zinc-blende GaN (F-43m), +1.5% biaxial strain in the (001) plane | r2SCAN+D4 | calculated smallest valence-to-conduction band gap at the same k-point 2.054 eV; vs measured: unstrained GaN (zincblende, F-43m): band gap 3.3 eV (0 K)
Sn3SSe5, 2D sheet, +2% biaxial strain in its plane | RPBE (remark: doubtful) | E_vac − E_CBM 5.1 eV
Cd2SSe, sheet | DFT-PBEsol (remark: doubtful) | E_vac − E_CBM 4.7 eV
HfPdSiP (P4/nmm) | DFT-PBEsol | ρ 9.234 g/cm^3 | mean distance to the closest neighbouring atom 2.583 Å | lattice constant a 3.671 Å | unit cell dimension c 9.181 Å | average of the 8 shortest interatomic distances from the Pd site 2.555 Å
TiHfO4 (F-43m, No. 216), +1% biaxial strain in the (001) plane, other dimensions held | DFT-PBEsol | calculated energy gap 4.0 eV; vs measured: TiHfO4 (orthorhombic, Pbcn): optical gap 3.42 eV (film, as deposited, indirect allowed transition, XPS Hf:Ti 0.48:0.52, optical absorption)
IrCo2Si6 (P-3m1) | SevenNet-0 (machine-learned potential) | elastic constant C11 177.4 GPa | elastic constant C12 181.6 GPa | elastic constant C13 155.7 GPa | elastic constant C33 190.4 GPa | elastic constant C44 0.15 GPa
Pb2ZrTiO6 (Pmm2) | DFT (LDA) (remark: doubtful) | effective mass of electrons 0.95 m_e
Ru3Ir (P-3m1, No. 164), +2% biaxial strain in the (11-20) plane | DFT-PBEsol | average volume per atom 14 Å³/atom
NbTa2 (P-3m1, No. 164) | revPBE | DOS near EF (about ±0.2 eV) 1.306 states/eV per atom | average band velocity magnitude at EF 4.732 10⁵ m/s
Li2BiNbO6 (R-3, No. 148) | PW91 | average volume per atom 12 Å³/atom
AlAg3 (Pm-3m) | r2SCAN+rVV10 | DOS near EF (about ±0.2 eV) 0.286 states/eV per atom | average band velocity magnitude at EF 12.46 10⁵ m/s
CsS2O6 (R-3m) | r2SCAN+D4 | compression modulus 151 GPa